Crystal & Space group & System & Functional & Mean initial-state estimate of the Nb 3d5/2 binding energy [eV] & Range of the initial-state estimates of Nb 3d5/2 over the sites [eV] \\
\hline
tetragonal Nb$_3$Ge$_2$ & P4/mbm, no. 127 & element: Nb & r2SCAN, initial state alone & 203.54 & 0.30 \\